Q: What does r2SCAN+rVV10 give for polar orthorhombic (Pca21) HfO2 with Sn on 6.25% of the cation sites ((111) film at -2% biaxial strain, one quasi-random Hf30Sn2O64 cell) (remark: not checked against measurements)?
A: The calculated bandgap energy (counting any defect levels) is 4.60 eV.